Calculated properties

compound  case  theory  remark  result
bare m-WO3(001) surface  ordered monolayer of the carboxylic acid C7HF5O2 (R-COOH → RCOO* + H*, R = pentafluorophenyl, H* on a surface anion), 1.84 molecules/nm², 1 per cell  BEEF-vdW on rev-vdW-DF2 geometries  this kind of calculation missed its lab check; such changes were mostly too negative; protons moved, so the layer isn't quite the equation's product  change in work function on coating (the step in the vacuum level, with no band bending) -0.79 eV
(110) face of bare molybdenum  ordered monolayer of the phosphonic acid C7H9O3P (R-PO(OH)2 → RPO3H* + ½ H2, R = benzyl), 4.77 molecules/nm², 2 per cell  r²SCAN+rVV10 on rev-vdW-DF2 geometries  this kind of calculation missed its lab check; such changes were mostly too negative  change in work function on coating -2.39 eV
pristine NiAl(110)  ordered monolayer of the carboxylic acid C12H25NO2 (R-COOH → RCOO* + ½ H2, R = 11-aminoundecyl), 3.46 molecules/nm², 2 per cell  BEEF-vdW on rev-vdW-DF2 geometries  this kind of calculation missed its lab check; such changes were mostly too negative  change in work function on coating -2.19 eV
(111) face of bare platinum  ordered monolayer of the phosphonic acid C18H39O3P (R-PO(OH)2 → RPO3H* + ½ H2, R = octadecyl), 4.28 molecules/nm², 2 per cell  BEEF-vdW on rev-vdW-DF2 geometries  this kind of calculation missed its lab check; such changes were mostly too negative  change in work function on coating -1.71 eV
(111) face of bare palladium  ordered monolayer of the thiol C12H26S (R-SH → RS* + ½ H2, R = dodecyl), 3.81 molecules/nm², 1 per cell  rev-vdW-DF2  this kind of calculation missed its lab check; r2SCAN+rVV10's magnetism here may be an artefact; such changes were mostly too negative  change in work function on coating -1.61 eV
bare θ-TaN(0001), ending in Ta  ordered monolayer of the phosphonic acid C4H11O3P (R-PO(OH)2 → RPO3H* + ½ H2, R = butyl), 3.84 molecules per nm², 2 per cell  rev-vdW-DF2  this kind of calculation missed its lab check; such changes were mostly too negative; a head's P has sunk onto the metal, so it's no plain phosphonate; a proton has passed between the heads, so the equation gives their average form  change in work function on coating -2.13 eV
(10-10) face of bare ruthenium  ordered monolayer of the phosphonic acid C4H11O3P (R-PO(OH)2 → RPO3H* + ½ H2, R = butyl), 4.36 molecules/nm², 1 per cell  optB88-vdW on rev-vdW-DF2 geometries  this kind of calculation missed its lab check; such changes were mostly too negative; noisy by about 0.05 eV  change in work function on coating -1.51 eV
H-saturated diamond(111) with a single H bonded to each surface C atom  ordered monolayer of the alkene C10H20 (C-H* + R-CH=CH2 → C-CH2CH2R*, R = octyl), 3.65 molecules/nm², 1 per cell  BEEF-vdW on rev-vdW-DF2 geometries  this kind of calculation missed its lab check; such changes were mostly too negative  change in work function on coating (the step in the vacuum level, with no band bending) -0.38 eV
bare TiC(100)  ordered monolayer of the carboxylic acid C5H10O2 (R-COOH → RCOO* + ½ H2, R = butyl), 4.29 molecules per nm², 2 per cell  rev-vdW-DF2  this kind of calculation missed its lab check; such changes were mostly too negative  change in work function on coating -0.38 eV
(111) face of bare aluminum  ordered monolayer of the thiol C2H6S (R-SH → RS* + ½ H2, R = ethyl), 3.63 molecules/nm², 1 per cell  BEEF-vdW on rev-vdW-DF2 geometries  this kind of calculation missed its lab check; such changes were mostly too negative; a thicker slab binds a little more weakly  change in work function on coating -0.77 eV
bare rutile TiO2(110)  ordered monolayer of the carboxylic acid C19H38O2 (R-COOH → RCOO* + H*, R = octadecyl, H* on a surface anion), 5.23 molecules per nm², 2 per cell  rev-vdW-DF2  this kind of calculation missed its lab check; sensitive to the slab's thickness; such changes were mostly too negative; not every molecule is bonded to the surface; protons moved, so the layer isn't quite the equation's product  change in work function on coating (the step in the vacuum level, with no band bending) -2.10 eV
pristine RuAl(110)  ordered monolayer of the alkyne C12H5F17 (R-C≡CH → RCC* + ½ H2, R = 1H,1H,2H,2H-perfluorodecyl), 2.28 molecules/nm², 2 per cell  BEEF-vdW on rev-vdW-DF2 geometries  this kind of calculation missed its lab check; r2SCAN+rVV10's magnetism here may be an artefact; such changes were mostly too negative  change in work function on coating 0.05 eV
(110) face of bare tantalum  ordered monolayer of the carboxylic acid C12H24O3 (R-COOH → RCOO* + ½ H2, R = 11-hydroxyundecyl), 3.72 molecules/nm², 2 per cell  r²SCAN+rVV10 on rev-vdW-DF2 geometries  this kind of calculation missed its lab check; such changes were mostly too negative; a carboxylate has bent over, and binds through its carbon too  change in work function on coating -1.24 eV
bare La2O3(0001) in its hexagonal polymorph  ordered monolayer of the carboxylic acid C19H38O2 (R-COOH → RCOO* + H*, R = octadecyl, H* on a surface anion), 4.99 molecules/nm², 2 per cell  rev-vdW-DF2  this kind of calculation missed its lab check; such changes were mostly too negative; includes a rearrangement of the surface  change in work function on coating (the step in the vacuum level, with no band bending) -0.39 eV
unpassivated (110) face of rutile-structured SnO2  ordered monolayer of the thiol C6H5F9S (R-SH → RS* + H*, R = 1H,1H,2H,2H-perfluorohexyl, H* on a surface anion), 1.86 molecules/nm², 2 per cell  optB88-vdW on rev-vdW-DF2 geometries  this kind of calculation missed its lab check; sensitive to the slab's thickness; such changes were mostly too negative  change in work function on coating (the step in the vacuum level, with no band bending) -0.57 eV
pristine TiN(100)  ordered monolayer of the sulfonic acid C4H10O3S (R-SO3H → RSO3* + ½ H2, R = butyl), 3.74 molecules/nm², 1 per cell  r²SCAN+rVV10 on rev-vdW-DF2 geometries  this kind of calculation missed its lab check; such changes were mostly too negative  change in work function on coating 1.24 eV
(111) face of bare gold  ordered monolayer of the phosphonic acid C2H7O3P (R-PO(OH)2 → RPO3H* + ½ H2, R = ethyl), 4.58 molecules/nm², 1 per cell  optB88-vdW on rev-vdW-DF2 geometries  this kind of calculation missed its lab check; such changes were mostly too negative; noisy by about 0.05 eV; without the herringbone reconstruction  change in work function on coating -1.15 eV
pristine AlN(10-10)  ordered monolayer of the amine C10H6F17N (R-NH2 → RNH2*, R = 1H,1H,2H,2H-perfluorodecyl), 2.16 molecules/nm², 1 per cell  r²SCAN+rVV10 on rev-vdW-DF2 geometries  this kind of calculation missed its lab check; such changes were mostly too negative; protons moved, so the layer isn't quite the equation's product  change in work function on coating (the step in the vacuum level, with no band bending) -0.86 eV
α-quartz SiO2(0001) with 9.7 geminal silanols per nm²  ordered monolayer of the aminosilane C11H19NSi (O-H* + R-SiMe2(NMe2) → O-SiMe2R* + HNMe2, R = benzyl), 1.95 molecules per nm², 2 per cell  rev-vdW-DF2  this kind of calculation missed its lab check; such changes were mostly too negative  change in work function on coating (the step in the vacuum level, with no band bending) -0.67 eV
(110) face of bare niobium  ordered monolayer of the carboxylic acid C5H10O2 (R-COOH → RCOO* + ½ H2, R = butyl), 5.21 molecules/nm², 2 per cell  optB88-vdW on rev-vdW-DF2 geometries  this kind of calculation missed its lab check; such changes were mostly too negative; noisy by about 0.05 eV; a carboxylate has bent over, and binds through its carbon too  change in work function on coating -1.09 eV
hydroxylated monoclinic HfO2(-111), with 2.3 terminal OH and 2.3 bridging OH per nm²  ordered monolayer of the silanetriol C4H12O3Si (O-H* + R-Si(OH)3 → O-Si(OH)2R* + H2O, R = butyl), 2.29 molecules per nm², 1 per cell  BEEF-vdW on rev-vdW-DF2 geometries  this kind of calculation missed its lab check; such changes were mostly too negative; the silanes aren't cross-linked; protons moved, so the layer isn't quite the equation's product; includes a rearrangement of the surface  change in work function on coating (the step in the vacuum level, with no band bending) -1.26 eV
pristine GaN(10-10)  ordered monolayer of the thiol C4H10S (R-SH → RS* + H*, R = butyl, H* on a surface anion), 4.06 molecules/nm², 2 per cell  BEEF-vdW on rev-vdW-DF2 geometries  this kind of calculation missed its lab check; such changes were mostly too negative  change in work function on coating (the step in the vacuum level, with no band bending) -0.75 eV
(0001) face of bare titanium  ordered monolayer of the amine C12H27N (R-NH2 → RNH2*, R = dodecyl), 3.85 molecules/nm², 2 per cell  optB88-vdW on rev-vdW-DF2 geometries  this kind of calculation missed its lab check; r2SCAN+rVV10's magnetism here may be an artefact; such changes were mostly too negative; noisy by about 0.05 eV; without spin, though the layer may be magnetic  change in work function on coating -2.42 eV
(111) face of bare rhodium  ordered monolayer of the carboxylic acid C13H10O2 (R-COOH → RCOO* + ½ H2, R = biphenyl-4-yl), 4.6 molecules/nm², 2 per cell  optB88-vdW on rev-vdW-DF2 geometries  this kind of calculation missed its lab check; such changes were mostly too negative; noisy by about 0.05 eV  change in work function on coating -1.90 eV